DFT results

La2Mn3CuGe4 in P-4m2 by r²SCAN => La 5d contribution to N(E$_F$) in states per eV per La atom 0.76, La 4f contribution to N(E$_F$) in states per eV per La atom 0.091, Mn 3d contribution to N(E$_F$) in states per eV per Mn atom 0.62, Cu 3d contribution to N(E$_F$) in states per eV per Cu atom 0.17, Ge 4s contribution to N(E$_F$) in states per eV per Ge atom 0.036, Ge 4p contribution to N(E$_F$) in states per eV per Ge atom 0.26